First-principles data

With HSE, we obtain for InAl5 in P2/m (remark: doubtful) a density of states N(E) averaged over approximately EF ± 0.4 eV of 0.317 states/eV per atom.
With HSE, we obtain for a neutral Te vacancy (V_Te) (next to 2 Pb and 4 Sn) in PbSnSTe in P-1 (32-atom cell, from the pure elements) (remark: doubtful: it includes the strain energy of another functional's geometry) an E_form of 2.07 eV.